BaSrSi4 in P2/m by PET-MAD-S 1.6 (machine-learned potential) → volume 24.5 Å³ per atom
Sb2RuFeO6 in C2/m, at 20 GPa by PBE → volume 11.0 Å³ per atom
CdHgSTe in P3m1, no. 156 by PET-OMat-S (machine-learned potential) → volume 31.6 Å³ per atom
ordered Mg0.375Zn0.625S in Pm, no. 6 by PBEsol → volume 21.5 Å³ per atom